DFT results

Q: What does PBE give for ordered Ta$_{0.5}$Nb$_{0.5}$P (Imm2, No. 44) (remark: doubtful: it includes the strain energy of another functional's geometry)?
A: The energy relative to the C2 order is -0.542 meV/atom.

Task: estimate the PBE result for ordered Ta$_{0.25}$Nb$_{0.75}$P (Cc, No. 9) (Cc ordering, 38% unlike pairs).
Answer: energy relative to the C2 order -0.022 meV/atom

Task: estimate the r2SCANh result for ScInSi$_{2}$O$_{7}$ (C2/c, No. 15) (remark: doubtful: it includes the strain energy of another functional's geometry).
Answer: energy relative to the C2 order 0.008 meV/atom

Task: estimate the r²SCAN result for ordered LiTa$_{0.5}$Nb$_{0.5}$O$_{3}$ (C2/m, No. 12) (remark: doubtful: it includes the strain energy of another functional's geometry).
Answer: energy relative to the C2 order -0.293 meV/atom